Computed values

LDA predicts that Y2Fe2In [Cmmm] (+1.6% biaxial strain in the (010) plane) has a density of states within about 0.2 eV of the Fermi level of 0.961 states/eV per atom.

optPBE-vdW predicts that CrMnSe4 [C2/m] has a density of states within about 0.2 eV of the Fermi level of 0.395 states/eV per atom, a spin polarisation near the Fermi level of 61.69 % and a largest spin moment on one atom of 3.041 μB.

LAK gives Fe4CoNi3 [P4mm] ((100)-plane biaxial strain: +1%) a density of states within about 0.2 eV of the Fermi level of 0.682 states/eV per atom, a spin polarisation near the Fermi level of -65.68 % and a largest spin moment on one atom of 2.903 μB.

r²SCAN predicts that vanadium tetraphosphide (VP4) [C2/c] ((100)-plane biaxial strain: +1.5%) has a density of states within about 0.2 eV of the Fermi level of 0.478 states/eV per atom, an energy relative to the unstrained cell of 5.142 meV/atom and a mean in-plane stress, positive in tension of 3.417 GPa.

LDA gives Ti2FeAuCo2Al2 [P-4m2] (remark: not the ground state) a density of states within about 0.2 eV of the Fermi level of 0.680 states/eV per atom, a spin polarisation near the Fermi level of -3.38 % and a largest spin moment on one atom of 0.631 μB.

MVS predicts that ThPb [R-3m] (remark: doubtful) has a density of states within about 0.2 eV of the Fermi level of 0.681 states/eV per atom and a mean Fermi velocity of 5.305 10⁵ m/s.

PBEsol predicts that Cs2Li2RhO4 [Immm] has a density of states within about 0.2 eV of the Fermi level of 0.405 states/eV per atom, a spin polarisation near the Fermi level of -88.73 % and a largest spin moment on one atom of 0.534 μB.

r²SCAN gives CoPdAs [F-43m] a density of states within about 0.2 eV of the Fermi level of 0.798 states/eV per atom, a mean Fermi velocity of 3.104 10⁵ m/s and an energy relative to the P4/nmm structure of 228.2 meV/atom.

optPBE-vdW gives ZrRuCoGa [F-43m] a density of states within about 0.2 eV of the Fermi level of 0.161 states/eV per atom, a mean Fermi velocity of 3.318 10⁵ m/s, a shear modulus (Hill average) of 79.56 GPa, a Young's modulus (Hill average) of 207.7 GPa, an elastic constant C11 of 281.5 GPa and an elastic constant C12 of 125.5 GPa.

MS1 predicts that Au2SnSb2 [R-3m] has a density of states within about 0.2 eV of the Fermi level of 0.470 states/eV per atom.

PBEsol gives Ni7Mg [Fm-3m] a density of states within about 0.2 eV of the Fermi level of 1.263 states/eV per atom, a spin polarisation near the Fermi level of -63.29 %, a shear modulus (Hill average) of 87.21 GPa, a Young's modulus (Hill average) of 226.8 GPa, an elastic constant C11 of 253.1 GPa and an elastic constant C12 of 157.8 GPa.

PBEsol gives cubic perovskite CsHgCl3 a density of states within about 0.2 eV of the Fermi level of 0.123 states/eV per atom, a shear modulus (Hill average) of 12.19 GPa, a Young's modulus (Hill average) of 32.75 GPa, an elastic constant C11 of 57.15 GPa, an elastic constant C12 of 23.61 GPa and an elastic constant C44 of 9.83 GPa.

SCAN gives MgRuGa [Cmcm] a density of states within about 0.2 eV of the Fermi level of 0.416 states/eV per atom.

SCAN+rVV10 gives Ag5Au2 [C2/m] ((100)-plane biaxial strain: -1%) a density of states within about 0.2 eV of the Fermi level of 0.262 states/eV per atom.

WC gives Pt6AgAu [P4/mmm] (+3% biaxial strain in the (001) plane) a density of states within about 0.2 eV of the Fermi level of 0.953 states/eV per atom.

PBEsol predicts that YCu2GeP [I4mm] has a density of states within about 0.2 eV of the Fermi level of 0.448 states/eV per atom.

optB88-vdW gives Pd3In2Sn3 [R-3m] (at 5 GPa) a density of states within about 0.2 eV of the Fermi level of 0.349 states/eV per atom.

r²SCAN gives Ba2CoAgN [P4/mmm] a density of states within about 0.2 eV of the Fermi level of 0.450 states/eV per atom.

SCAN+rVV10 predicts that La2Cu2Cd [Immm] has a density of states within about 0.2 eV of the Fermi level of 0.649 states/eV per atom.

LAK gives RuRh [P-3m1] (+3% uniaxial strain along [11-20]) a density of states within about 0.2 eV of the Fermi level of 1.198 states/eV per atom.

r²SCAN gives HfV5 [P2/m] (in the unit cell of TiV5) a density of states within about 0.2 eV of the Fermi level of 1.554 states/eV per atom.

N12 predicts that YAgAl [Imm2] has a density of states within about 0.2 eV of the Fermi level of 0.612 states/eV per atom.

LDA predicts that NaCdSi [P4/nmm] (in the unit cell of NaAlSi) has a density of states within about 0.2 eV of the Fermi level of 0.298 states/eV per atom.

r²SCAN gives Ba2CoCuN [P4/mmm] (in the unit cell of Ba2CoAuN) a density of states within about 0.2 eV of the Fermi level of 0.465 states/eV per atom and a spin polarisation near the Fermi level of -6.03 %.